Computed values

| Compound | Theory | Remark | Result |
|---|---|---|---|
| GaAs0.625P0.375/Ge on Ge(110) | HSE06 with spin–orbit coupling | this method failed a lab check: barrier for electrons | electron barrier from the first layer into the second -0.139 eV |
| junction between lead metastannate and strontium zirconate on a (001) PbSnO3 substrate | a dielectric-dependent hybrid with spin–orbit coupling | this method failed a lab check: barrier for electrons | electron barrier from the first layer into the second 1.866 eV |
| junction between In0.375Ga0.625As0.125P0.875 and Ga0.125Al0.875As on a (001) GaAs substrate | HSE06 with spin–orbit coupling | - | electron barrier from the first layer into the second 0.033 eV; hole barrier from the first layer into the second 0.104 eV; calculated first layer's gap 1.828 eV; calculated second layer's gap 1.965 eV |
| junction between Ga0.625Al0.375As and In0.6875Al0.25Ga0.0625As on a (110) AlAs0.6875Sb0.3125 substrate | HSE06 with spin–orbit coupling | - | electron barrier from the first layer into the second -0.180 eV; hole barrier from the first layer into the second -0.105 eV; calculated first layer's gap 1.229 eV; calculated second layer's gap 0.945 eV |
| junction between Al0.3125In0.6875As and In0.4375Ga0.5625As0.75Sb0.25 on a (110) InP substrate | HSE06 with spin–orbit coupling | - | electron barrier from the first layer into the second -0.158 eV; hole barrier from the first layer into the second -0.394 eV; calculated first layer's gap 1.024 eV; calculated second layer's gap 0.473 eV |
| junction between Cd0.4375Hg0.5625Te and Mg0.875Hg0.125Te on a (001) CdTe substrate | HSE06 with spin–orbit coupling | - | electron barrier from the first layer into the second 1.409 eV; hole barrier from the first layer into the second 0.732 eV; calculated first layer's gap 0.315 eV; calculated second layer's gap 2.456 eV |
| junction between Ga0.6875In0.3125As and Al0.8125Ga0.1875As0.8125Sb0.1875 on a (001) InP substrate | HSE06 with spin–orbit coupling | - | electron barrier from the first layer into the second 0.729 eV; hole barrier from the first layer into the second 0.215 eV; calculated first layer's gap 0.589 eV; calculated second layer's gap 1.533 eV |
| junction between Ga0.625Al0.375As and GaP0.5625As0.4375 on a (001) GaP0.5625As0.4375 substrate | HSE06 with spin–orbit coupling | - | electron barrier from the first layer into the second 0.139 eV; hole barrier from the first layer into the second 0.141 eV; calculated first layer's gap 1.742 eV; calculated second layer's gap 2.023 eV |
| junction between Pb0.5Ca0.5HfO3 and strontium titanate on a (001) GdScO3 substrate | a dielectric-dependent hybrid with spin–orbit coupling | this method failed a lab check: barrier for electrons | electron barrier from the first layer into the second -1.683 eV |
| Hg0.25Zn0.1875Mg0.5625Se/Hg0.1875Mg0.8125Se on CdS(001) | HSE06 with spin–orbit coupling | - | electron barrier from the first layer into the second 0.217 eV; hole barrier from the first layer into the second 0.230 eV; calculated first layer's gap 2.003 eV; calculated second layer's gap 2.450 eV |
| junction between Zn0.75Mg0.25O and zinc oxide on a (10−10) GaN substrate | HSE06 with spin–orbit coupling | - | electron barrier from the first layer into the second -0.318 eV; calculated first layer's gap 3.029 eV; calculated second layer's gap 2.475 eV |
| junction between bismuth scandate and potassium niobate on a (001) GdScO3 substrate | a dielectric-dependent hybrid with spin–orbit coupling | this method failed a lab check: barrier for electrons | electron barrier from the first layer into the second -1.355 eV |